Computed values

Crystal & Symmetry & Theory & Result \\
\hline
AuF & P21/m & r2SCAN+rVV10 & shortest Au–F bond length 2.14 Å \\
tetragonal NaBiMoO$_4$(SO$_4$) & I$\bar{4}$ & r2SCAN + spin-orbit coupling & valence-band spin splitting Δ$_v$ 0.00 meV; conduction-band spin splitting Δ$_c$ 450 meV \\
tetragonal Y$_2$MgPd$_4$Ga$_3$ & P$\bar{4}$m2 & r²SCAN & heat of formation -0.81 eV per atom \\
monoclinic K$_2$HfBr$_4$Cl$_2$ & C2/m & r2SCAN+rVV10 shifted to the HSE06 gap & refractive index in the long-wavelength limit 1.84; high-frequency dielectric constant 3.39; 589 nm refractive index 1.89; long-wavelength birefringence 0.045; birefringence (λ = 589 nm) 0.055; Abbe no. 24 \\
rhombohedral FrRbBr$_2$ & R$\bar{3}$m & r2SCAN+rVV10 & energy above the hull (EAH) 34 meV per atom; calculated density 4.34 g/cm³; spin-orbit-corrected formation energy per atom -1.954 eV per atom \\
orthorhombic SrYO(BO$_3$) & Pnma & r²SCAN & stiffness coefficient c$_{44}$ 29.4 GPa; stiffness coefficient c$_{55}$ 78.4 GPa; stiffness coefficient c$_{66}$ 33.1 GPa \\
orthorhombic Ca$_3$Au$_5$Zn$_6$ & Pmmn & r²SCAN & density of electronic states at ε$_F$ 0.37 per eV per atom \\
cubic NaMn$_7$O$_{12}$ & Im$\bar{3}$ & r2SCAN+U & orbital-resolved DOS at E$_F$ for Mn 3d (eV⁻¹ per Mn atom) 0.29; orbital-resolved DOS at E$_F$ for O 2p (eV⁻¹ per O atom) 0.11 \\